Calculated properties

Crystal  System  Functional  Remark  Result
reaction Rh(cyclo[CH2CH2CHCHCH2CHCHCH])(Cp)* → Rh(Cp)* + cyclo[CH2CH2CHCHCH2CHCHCH]* on Rh(100)  -  harmonic transition-state theory on rev-vdW-DF2  this method missed its lab check on barriers; an adsorbate's ring lies on the surface, and has nearly left its metal; close to its periodic image, so may depend on the cell's size; DFT didn't follow the whole path; an earlier saddle may be higher  log10 of the rate constant of the forward reaction in s⁻¹ at 200 °C 7.0; log10 of the rate constant of the forward reaction in s⁻¹ at 300 °C 7.9; log10 of the rate constant of the forward reaction in s⁻¹ at 400 °C 8.6
the reaction Mo(CH2CHCH2)4* → Mo(CH2CHCH2)3(CH2CHCH)* + H* on Mo(110) precovered with 2.9 CH2CHCH2 per nm²  1.75 nm² cell  harmonic transition-state theory on rev-vdW-DF2  this method missed its lab check on clean surfaces' barriers; the layer rearranges into a higher form than its reference, and a lower one may exist; the search may have missed a lower arrangement of the layer; a lower path may have been missed; may be too fast, as any rise to the separated fragments isn't counted  log10 of the rate constant of the forward reaction in s⁻¹ at 200 °C 7.4; log10 of the rate constant of the forward reaction in s⁻¹ at 300 °C 8.4; log10 of the rate constant of the forward reaction in s⁻¹ at 400 °C 9.2
reaction Ir(MeCp)(cod)* → Ir(MeCp)* + cod* on Ir(111) precovered with 5.6 NH per nm²  1.61 nm² cell, cod: 1,5-cyclooctadiene  harmonic transition-state theory on rev-vdW-DF2  this method missed its lab check on clean surfaces' barriers; the layer has a lower arrangement that the search missed; the search may have missed a lower arrangement of the layer; the path may rise further; only an estimate, as no saddle converged; may be too fast, as any rise to the separated fragments isn't counted  log10 of the rate constant of the forward reaction in s⁻¹ at 200 °C -10.1; log10 of the rate constant of the forward reaction in s⁻¹ at 300 °C -5.9; log10 of the rate constant of the forward reaction in s⁻¹ at 400 °C -2.9; log10 of the reactive sticking coefficient at 300 °C, neglecting site blocking by the layer -15.0